Simulation summary

At the r2SCAN level, AgCuF$_{3}$ (P$\bar{1}$) shows an E(VB) − E(VB−1) in the spin channel of the valence-band maximum of 0.00 eV.
At the r2SCAN+U level, K$_{3}$Ni$_{2}$F$_{7}$ (I4/mmm) shows an E(VB) − E(VB−1) in the spin channel of the valence-band maximum of 0.00 eV.
According to r2SCAN, Ca$_{6}$Rh$_{5}$O$_{15}$ (R32) has an E(VB) − E(VB−1) in the spin channel of the valence-band maximum of 0.15 eV.
At the r2SCAN level, Na$_{5}$EuTaP$_{4}$ (Cc) shows an E(VB) − E(VB−1) in the spin channel of the valence-band maximum of 0.00 eV and an energy separation between the spin-up and spin-down valence-band maxima of 1.19 eV.
At the r2SCAN+U level, Tl$_{3}$CaNi$_{2}$F$_{9}$ (P$\bar{3}$m1) shows an E(VB) − E(VB−1) in the spin channel of the valence-band maximum of 0.11 eV.
At the r2SCAN level, CuTeF6 (C2/c) shows an E(VB) − E(VB−1) in the spin channel of the valence-band maximum of 0.40 eV.
At the r2SCAN level, PbPu$_{2}$O$_{6}$ (C2/m) shows an E(VB) − E(VB−1) in the spin channel of the valence-band maximum of 0.04 eV.
At the r2SCAN level, Na$_{2}$NpHfN$_{4}$ (P2/m) shows an E(VB) − E(VB−1) in the spin channel of the valence-band maximum of 0.02 eV.
At the r2SCAN+U level, SrLaMnFeO6 (Pmma) shows an E(VB) − E(VB−1) in the spin channel of the valence-band maximum of 0.04 eV.
According to r2SCAN+U, NiTcO$_{5}$ (C2/c) has an E(VB) − E(VB−1) in the spin channel of the valence-band maximum of 0.13 eV.
According to r2SCAN+rVV10, BaMn$_{2}$Bi$_{2}$ (I4/mmm) has an E(VB) − E(VB−1) in the spin channel of the valence-band maximum of 0.22 eV.
At the r2SCAN level, Ca$_{2}$GaIrO$_{6}$ (P2$_{1}$/c) shows an E(VB) − E(VB−1) in the spin channel of the valence-band maximum of 0.00 eV.
According to r2SCAN+U, CrF3 (Pnma) has an E(VB) − E(VB−1) in the spin channel of the valence-band maximum of 0.00 eV.
At the r2SCAN level, Li₃Sc₂USe₆ (lithium scandium uranium selenide) (No. 12) shows an E(VB) − E(VB−1) in the spin channel of the valence-band maximum of 0.00 eV.
At the r2SCAN level, K$_{2}$BaPu$_{2}$O$_{7}$ (I4/mmm) shows an E(VB) − E(VB−1) in the spin channel of the valence-band maximum of 0.28 eV.
At the r2SCAN+U level, CaV$_{2}$O$_{5}$ (Cmcm) shows an E(VB) − E(VB−1) in the spin channel of the valence-band maximum of 0.00 eV.
According to r2SCAN+U+rVV10, CsRb$_{2}$Mn$_{3}$Cl$_{9}$ (R$\bar{3}$m) has an E(VB) − E(VB−1) in the spin channel of the valence-band maximum of 0.00 eV.
At the r2SCAN+rVV10 level, TlUH₂F₈ (No. 2) shows an E(VB) − E(VB−1) in the spin channel of the valence-band maximum of 1.64 eV and an energy separation between the spin-up and spin-down valence-band maxima of 1.64 eV.
According to r2SCAN+U, BaZnCoF$_{6}$ (C2/c) has an E(VB) − E(VB−1) in the spin channel of the valence-band maximum of 0.00 eV and an energy separation between the spin-up and spin-down valence-band maxima of 0.86 eV.
According to r2SCAN+rVV10, KEuBr$_{3}$ (R$\bar{3}$) has an E(VB) − E(VB−1) in the spin channel of the valence-band maximum of 0.00 eV.
According to r2SCAN+U, HgNiF$_{2}$ (Fdd2) has an E(VB) − E(VB−1) in the spin channel of the valence-band maximum of 2.83 eV.
According to r2SCAN+rVV10, TlCmS2 (R-3m) has an E(VB) − E(VB−1) in the spin channel of the valence-band maximum of 0.74 eV.
At the r2SCAN+rVV10 level, Cs$_{2}$ReCl$_{6}$ (Fm$\bar{3}$m) shows an E(VB) − E(VB−1) in the spin channel of the valence-band maximum of 0.10 eV.
According to r2SCAN+rVV10, KCu2TcBr8 (P-1) has an E(VB) − E(VB−1) in the spin channel of the valence-band maximum of 0.09 eV.
At the r2SCAN+U+rVV10 level, FrTiCl3 (C2/m) shows an E(VB) − E(VB−1) in the spin channel of the valence-band maximum of 0.00 eV.
According to r2SCAN, LiBaPuO5 (C2/c) has an E(VB) − E(VB−1) in the spin channel of the valence-band maximum of 0.20 eV.
According to r2SCAN+U, Sr$_{2}$TaMoO$_{6}$ (P2$_{1}$/c) has an E(VB) − E(VB−1) in the spin channel of the valence-band maximum of 0.28 eV.
According to r2SCAN, Ca2CdIrO6 (R-3) has an E(VB) − E(VB−1) in the spin channel of the valence-band maximum of 0.16 eV.
According to r2SCAN+U, MgMnF$_{5}$ (P2$_{1}$/c) has an E(VB) − E(VB−1) in the spin channel of the valence-band maximum of 0.00 eV.
According to r2SCAN, La$_{2}$PdScO$_{6}$ (C2/m) has an E(VB) − E(VB−1) in the spin channel of the valence-band maximum of 0.82 eV.
At the r2SCAN+U level, AgNiRhF$_{6}$ (P4$_{2}$nm) shows an E(VB) − E(VB−1) in the spin channel of the valence-band maximum of 0.00 eV.
According to r2SCAN+U+rVV10, TlBaFe2Br8 (P1) has an E(VB) − E(VB−1) in the spin channel of the valence-band maximum of 0.41 eV.